{"formula": "AuGaTe2", "sg": "#122", "case": "in the unit cell of AuInTe2", "xc": "SOGGA", "lowest optical phonon at the zone centre (negative if imaginary) [cm⁻¹]": 29.43}
{"formula": "K2AuF", "sg": "R-3m", "xc": "HSE06 hybrid DFT", "remark": "without LO-TO splitting", "highest zone-center phonon [cm-1]": 169}
{"formula": "B19 VPt", "sg": "Pmma", "case": "+3% uniaxial strain along [001]", "xc": "DFT (PBEsol)", "remark": "without LO-TO splitting", "highest zone-center phonon [cm-1]": 244}
{"formula": "scheelite strontium tungstate", "sg": "#88", "xc": "SCAN+rVV10", "volume [Å³/atom]": 14.5}